Simulation summary

Q: What does r2SCAN + SOC give for L12 Ga3Lu (remark: not checked against measurements)?
A: The ρ₀ × λ, isotropic constant electron mean free path is 9.16 ×10⁻¹⁶ Ω m².